[HSE06 hybrid DFT] Y6ZnGeN8 in P-42m, neutral germanium self-interstitial (Ge_i), supercell of 32 atoms: calculated largest gap near E_F = 1.362 eV, calculated energy separation between the highest filled and lowest empty states = 0.974 eV